When a single Cu adatom at a B step (with a triangular microfacet), with Ta in every second site of its edge, of Cu(111) is calculated with transition-state theory on r2SCAN+rVV10 (remark: this method missed its lab check on barriers; the adatom is metastable, as it's lower once it enters or rearranges the surface; the added element's arrangement is assumed; the prefactor is assumed, and may be tenfold off), the per-path rate constant for interlayer exchange down the step at 25 °C is 2.5e+10 s⁻¹ and the per-path rate constant for interlayer exchange down the step at 100 °C is 6e+10 s⁻¹.